formula, case, functional, remark, "orders of magnitude in uptake-rate ratio, WC(0001) over SiO2, at 150 °C", "orders of magnitude in uptake-rate ratio, WC(0001) over SiO2, at 250 °C", "orders of magnitude in uptake-rate ratio, WC(0001) over SiO2, at 350 °C"
"bare WC(0001), ending in W versus amorphous SiO2 with 4.1 OH per nm²", "initial uptake of HfCl4 with no inhibitor, precursor at 10 Pa", transition-state theory on rev-vdW-DF2//r2SCAN+rVV10 (no better than guessing on published processes), "this method missed its lab check on sticking probabilities; first steps on ideal surfaces, not a film's selectivity; one patch of a glass that a learned potential made; the slab has a lower form; this approach missed its lab check on selectivity; uptake on WC(0001) may be too high", 0.1, 0.4, 1